Ni3Cu3Al2 (space group P-4m2) (-0.5% biaxial strain in the (110) plane) was studied in PBEsol, where its lattice constant a equals 3.652 Å, its lattice constant c equals 6.784 Å, its density equals 7.723 g/cm³, its mean distance to the nearest neighbour equals 2.475 Å, its shortest distance from Ni to its first shell of neighbours equals 2.458 Å and its longest distance from Ni to its first shell of neighbours equals 2.594 Å.

Within PBE, MgCu2ZnO4 (space group Pmmm) is found to have a lattice constant a of 3.031 Å, a lattice constant b of 4.244 Å, a lattice constant c of 6.047 Å, a density of 5.993 g/cm³ and a mean distance to the nearest neighbour of 2.119 Å.

Within PBE, PdNiAg2 (space group Pmmm) (+0.8% biaxial strain in the (010) plane) is found to have a lattice constant a of 2.822 Å, a lattice constant b of 3.890 Å, a lattice constant c of 5.637 Å, a density of 10.22 g/cm³, a mean distance to the nearest neighbour of 2.752 Å and a shortest distance from Ag to its first shell of neighbours of 2.719 Å.

PtPdF8 (space group C2) was studied in PBE, where its lattice constant a equals 9.495 Å, its lattice constant b equals 6.083 Å, its lattice constant c equals 6.704 Å, its density equals 5.479 g/cm³, its mean distance to the nearest neighbour equals 1.926 Å and its β of the conventional cell equals 134.8 °.

Ge2Sb2Se5 (space group Cm) (-0.8% biaxial strain in the (010) plane) was studied in r2SCAN, where its lattice constant a equals 12.61 Å, its lattice constant b equals 5.709 Å, its lattice constant c equals 8.902 Å, its density equals 5.508 g/cm³, its mean distance to the nearest neighbour equals 2.613 Å and its shortest distance from Ge to its first shell of neighbours equals 2.535 Å.

ordered Al0.25In0.75As (space group P-43m) was studied in PBE, where its lattice constant a equals 6.068 Å, its density equals 4.989 g/cm³ and its mean distance to the nearest neighbour equals 2.570 Å.

Within PBE, Co3Al (space group P-3m1) is found to have a lattice constant a of 2.593 Å, a lattice constant c of 7.939 Å, a density of 7.322 g/cm³ and a mean distance to the nearest neighbour of 2.474 Å.

Within PBE, NbN (space group P6_3mc) is found to have a lattice constant a of 3.187 Å, a lattice constant c of 6.010 Å, a density of 6.718 g/cm³ and a mean distance to the nearest neighbour of 1.982 Å. Measurements on NbN (δ, cubic, Fm-3m) find a density of 8.3 g/cm³.

TiCrCSi (space group R3m) (at 6 GPa) was studied in PBE, where its lattice constant a equals 2.924 Å, its lattice constant c equals 18.72 Å, its density equals 5.030 g/cm³, its mean distance to the nearest neighbour equals 2.134 Å and its mean distance from the Cr site to its 3 nearest neighbours equals 1.959 Å.

Within PBE+U, Ni3Ta2O8 (space group P-1) is found to have a lattice constant a of 5.106 Å, a lattice constant b of 5.708 Å and a lattice constant c of 5.928 Å.

Na2Ti4Cr2O13 (space group C2/m) was studied in PBE+U, where its lattice constant a equals 15.11 Å, its lattice constant b equals 3.758 Å, its lattice constant c equals 9.214 Å and its β of the conventional cell equals 99.60 °.

CuIn2GeO6 (space group P-6m2) (+2.4% biaxial strain in the (0001) plane) was studied in r2SCAN, where its lattice constant a equals 3.519 Å, its lattice constant c equals 11.14 Å, its density equals 6.419 g/cm³, its mean distance to the nearest neighbour equals 1.945 Å, its shortest distance from O to its first shell of neighbours equals 1.780 Å and its longest distance from O to its first shell of neighbours equals 2.122 Å.

Within PBE, MgZn5S6 (space group Cm) (+3% uniaxial strain along [001]) is found to have a lattice constant a of 14.23 Å, a lattice constant b of 3.850 Å, a lattice constant c of 9.522 Å, a density of 3.602 g/cm³, a mean distance to the nearest neighbour of 2.373 Å and a shortest distance from S to its first shell of neighbours of 2.360 Å.

Within PBEsol, ScCu2InO4 (space group C2/m) is found to have a lattice constant a of 11.63 Å, a lattice constant b of 3.247 Å, a lattice constant c of 5.651 Å, a density of 5.534 g/cm³, a mean distance to the nearest neighbour of 1.909 Å and a β of the conventional cell of 99.50 °.

Within PBEsol, Hf3VO8 (space group C2/m) (+3% uniaxial strain along [010]) is found to have a lattice constant a of 9.360 Å, a lattice constant b of 6.465 Å, a lattice constant c of 4.709 Å, a density of 8.326 g/cm³, a mean distance to the nearest neighbour of 1.996 Å and a shortest distance from Hf to its first shell of neighbours of 2.040 Å.

Within PBEsol, Cd4SSe2Te (space group P3m1) (+2% biaxial strain in the (0001) plane) is found to have a lattice constant a of 4.418 Å, a lattice constant c of 13.90 Å, a density of 5.423 g/cm³, a mean distance to the nearest neighbour of 2.633 Å, a shortest distance from Se to its first shell of neighbours of 2.640 Å and a longest distance from Se to its first shell of neighbours of 2.669 Å.